Q: What does N12 give for tetragonal BeZnSi<sub>2</sub>As<sub>4</sub> in I-4, #82 (remark: doubtful)?
A: The conduction-band effective mass is 0.48 m0.

Task: estimate the PBEsol result for Mg2Zn2S3Te in Amm2.
Answer: conduction-band effective mass 0.19 m0

Task: estimate the r2SCAN result for cubic tribarium silicate in P-43m, #215.
Answer: conduction-band effective mass 0.43 m0

Task: estimate the r2SCAN result for tetragonal YAlOSe<sub>2</sub> in P4/nmm, #129 (remark: doubtful).
Answer: conduction-band effective mass 0.94 m0

Q: What does optB88-vdW give for rhombohedral BaSb<sub>2</sub>O<sub>4</sub> in R-3m, #166?
A: The conduction-band effective mass is 2.61 m0.

Q: What does HSE06 give for monoclinic Ag<sub>2</sub>ZnSiS<sub>2</sub>TeSe in Cm, #8?
A: The conduction-band effective mass is 0.18 m0.

Task: estimate the PBEsol+D3(BJ) result for CuIn4AlS8 in P-42m.
Answer: conduction-band effective mass 0.18 m0

Q: What does r2SCAN give for orthorhombic Mg<sub>2</sub>PdO<sub>4</sub> in Cmmm, #65 (remark: doubtful)?
A: The conduction-band effective mass is 0.75 m0.

Task: estimate the PBEsol+D3 result for tetragonal ordered CsBa<sub>0.5</sub>Sr<sub>0.5</sub>Cl<sub>3</sub> in P4/m, #83.
Answer: conduction-band effective mass 0.41 m0

Q: What does rVV10 give for triclinic HgGaI<sub>4</sub> in P-1, #2 (remark: doubtful)?
A: The conduction-band effective mass is 1.22 m0.

Q: What does r2SCAN+D3(BJ)-ATM give for trigonal ordered Sc<sub>0.25</sub>Ga<sub>0.25</sub>Al<sub>0.5</sub>N in P3m1, #156?
A: The conduction-band effective mass is 0.94 m0.

Q: What does HSE06 give for orthorhombic ordered AlAs<sub>0.25</sub>Sb<sub>0.75</sub> in Pmm2, #25?
A: The conduction-band effective mass is 0.22 m0.

Q: What does rVV10 give for H2AlCl5 in P1?
A: The conduction-band effective mass is 0.47 m0.

Q: What does PBEsol give for Ag3TlTiS4 in P-43m?
A: The conduction-band effective mass is 1.03 m0.

Q: What does HSE06 give for monoclinic ordered Ta<sub>0.5</sub>Nb<sub>2.5</sub>N<sub>5</sub> in Cm, #8?
A: The conduction-band effective mass is 0.45 m0.

Q: What does MS0 give for rhombohedral ScGaO<sub>3</sub> in R-3c, #167?
A: The conduction-band effective mass is 1.42 m0.